Computed values

At the r²SCAN ΔSCF on r²SCAN+rVV10 geometries level, a surface O atom (bonded to H and Si, and to Hf of the adsorbate; level with the adsorbate-free surface's top heavy atom) beside the adsorbed product of the step Hf-O-H* + SiH(NMe2)3 → Hf-O-SiH(NMe2)2* + HNMe2 (earlier: HfCl4 binds at O-H and loses Cl as HCl, then H2O replaces the grafted group's Cl with OH, releasing HCl (three times)) on α-cristobalite SiO$_{2}$(101) surface with 4.9 single silanol groups per nm² (θ = 0.61 nm⁻²) (remark: its lab check passed, but had no case like this; the product may have lower forms) shows an O 1s BE (vs. E$_{vac}$ of the adsorbate-free surface, one-point calibration to experiment) of 539.50 eV, a ΔE$_{B}$(O 1s) relative to the substrate line of 1.53 eV, an O 1s CLS in the initial-state approximation, relative to the substrate peak of 1.36 eV and a final-state (screening) contribution to the O 1s binding energy shift from the substrate line of 0.17 eV.

According to HSE06 ΔSCF on r²SCAN+rVV10 geometries, a surface O atom (bonded to H and Ga, and to Al of the adsorbate; donating an H bond to O; 0.1 Å above the adsorbate-free surface's top heavy atom) beside intact adsorbed AlMe3 on amorphous InGaZnO$_{4}$ surface at a coverage of 6.9 OH per nm² (θ = 0.86 nm⁻²) (remark: its lab check passed, but had no case like this; one small patch, and a learned potential made the glass; the surface is metastable, as it has a lower form; at best metastable, as a reacted form is lower) has an O 1s BE (vs. E$_{vac}$ of the adsorbate-free surface, one-point calibration to experiment) of 537.19 eV and a ΔE$_{B}$(O 1s) relative to the substrate line of 2.66 eV.

At the r²SCAN ΔSCF on r²SCAN+rVV10 geometries level, a surface O atom (bonded to Ru, and to C of the adsorbate; 1.0 Å above the adsorbate-free surface's top heavy atom) beside reacted hexafluorobutadiene (split into F (on Ru) and C4F5 (on O and Ru)) on O-precovered Ru(0001) (0.25 ML, hcp sites, 2×2) (θ = 0.99 nm⁻²) (remark: its lab check passed, but had no case like this; other products may be lower) shows an E$_{B}$(O 1s) (E$_{F}$ = 0, calibrated to one experimental line) of 531.84 eV.

At the r²SCAN ΔSCF on r²SCAN+rVV10 geometries level, a surface O atom (bonded to H and 2 Al; donating an H bond to O; 2.5 Å below the adsorbate-free surface's top heavy atom) beside intact adsorbed AlHMe2 on amorphous Al$_{2}$O$_{3}$ surface at a coverage of 7.2 OH per nm² (θ = 0.90 nm⁻²) (remark: its lab check passed, but had no case like this; one small patch, and a learned potential made the glass; the surface is metastable, as it has a lower form; a bond of the surface opens) shows an O 1s BE (vs. E$_{vac}$ of the adsorbate-free surface, one-point calibration to experiment) of 537.99 eV, a ΔE$_{B}$(O 1s) relative to the substrate line of 1.96 eV, an O 1s CLS in the initial-state approximation, relative to the substrate peak of 1.43 eV and a final-state (screening) contribution to the O 1s binding energy shift from the substrate line of 0.53 eV.

According to PBEsol ΔSCF on r²SCAN+rVV10 geometries, an O atom (in CO; bonded to C) of reacted COS (split into CO (on Ir) and S (on Ir)) on bare (111)-oriented iridium surface (θ = 0.98 nm⁻²) (remark: its lab check passed, but had no case like this; other products may be lower) has an E$_{B}$(O 1s) (E$_{F}$ = 0, calibrated to one experimental line) of 532.16 eV.

According to r²SCAN ΔSCF on r²SCAN+rVV10 geometries, an O atom (bonded to C and Si; O-C 1.42 Å, O-Si 1.64 Å) of intact adsorbed Si(OEt)4 on amorphous HfO$_{2}$ surface at a coverage of 6.7 OH per nm² (θ = 0.84 nm⁻²) (remark: its lab check passed, but had no case like this; one small patch, and a learned potential made the glass; a bond of the surface opens) has an O 1s BE (vs. E$_{vac}$ of the adsorbate-free surface, one-point calibration to experiment) of 536.80 eV, a ΔE$_{B}$(O 1s) relative to the substrate line of 2.46 eV, an O 1s CLS in the initial-state approximation, relative to the substrate peak of 1.07 eV and a final-state (screening) contribution to the O 1s binding energy shift from the substrate line of 1.39 eV.

According to HSE06 ΔSCF on r²SCAN+rVV10 geometries, a surface O atom (bonded to 3 Zn, and to Hf of the adsorbate; level with the adsorbate-free surface's top heavy atom) beside the adsorbed product of the step Hf(NEtMe)4 → Hf(NEtMe)3* + NEtMe* on bare wurtzite ZnO(10-10) (coverage 0.75 per nm²) (remark: its lab check passed, but had no case like this; the product may have lower forms) has an O 1s BE (vs. E$_{vac}$ of the adsorbate-free surface, one-point calibration to experiment) of 535.19 eV and a ΔE$_{B}$(O 1s) relative to the substrate line of -0.18 eV.

At the r²SCAN ΔSCF on r²SCAN+rVV10 geometries level, a surface O atom (bonded to 3 Mo, and to Hf of the adsorbate; 0.1 Å above the adsorbate-free surface's top heavy atom; one of 2 alike) beside intact adsorbed HfCl4 on p(2×1)-O/Mo(110) (0.5 ML, threefold hollow) (θ = 0.89 nm⁻²) (remark: its lab check passed, but had no case like this; at best metastable, as a reacted form is lower) shows an E$_{B}$(O 1s) (E$_{F}$ = 0, calibrated to one experimental line) of 530.73 eV.

At the HSE06 ΔSCF on r²SCAN+rVV10 geometries level, a surface O atom (bonded to H, and to Si of the adsorbate; donating an H bond to O; 1.8 Å above the adsorbate-free surface's top heavy atom) beside reacted SiHCl3 (split into Cl2H2OSi (with OH from the slab, with no bond to the surface) and Cl (on Si)) on dimerized Si(100) (2×1) fully covered by OH/H pairs, one per dimer, with the OH groups in line along one side of the row (θ = 0.85 nm⁻²) (remark: its lab check passed, but had no case like this; other products may be lower) shows an O 1s BE (vs. E$_{vac}$ of the adsorbate-free surface, one-point calibration to experiment) of 536.77 eV.

According to HSE06 ΔSCF on r²SCAN+rVV10 geometries, a surface O atom (bonded to 3 Zr, and to Hf of the adsorbate; 0.6 Å below the adsorbate-free surface's top heavy atom) beside the adsorbed product of the step Hf(NEtMe)4 → Hf(NEtMe)3* + NEtMe* on bare monoclinic ZrO2(-111) (coverage 0.75 per nm²) (remark: its lab check passed, but had no case like this; the product may have lower forms) has an O 1s BE (vs. E$_{vac}$ of the adsorbate-free surface, one-point calibration to experiment) of 535.59 eV and a ΔE$_{B}$(O 1s) relative to the substrate line of 0.41 eV.

According to PBEsol ΔSCF on r²SCAN+rVV10 geometries, an O atom (in C3NiO3; bonded to C; one of 3 alike) of reacted Ni(CO)4 (split into C3NiO3 (on Ni and Si) and CO (on Ni)) on bare NiSi(010), in the setting Pnma, whose b is the shortest axis (coverage 0.89 per nm²) (remark: its lab check passed, but had no case like this; the thin slab distorts; the surface is metastable, as it has a lower form; other products may be lower) has an E$_{B}$(O 1s) (E$_{F}$ = 0, calibrated to one experimental line) of 532.87 eV.

At the PBEsol ΔSCF on r²SCAN+rVV10 geometries level, a surface O atom (bonded to H and Si, and to In of the adsorbate; level with the adsorbate-free surface's top heavy atom) beside reacted InMe3 (split into C2H6In (on Ge and O) and CH3 (on Si)) on Si$_{0.5}$Ge$_{0.5}$(100) with every Si–Ge dimer saturated by OH (on Si) and H (on Ge), adjacent dimers in a row oppositely oriented (θ = 0.82 nm⁻²) (remark: its lab check passed, but had no case like this; one random arrangement of the alloy; other products may be lower) shows an O 1s BE (vs. E$_{vac}$ of the adsorbate-free surface, one-point calibration to experiment) of 537.27 eV.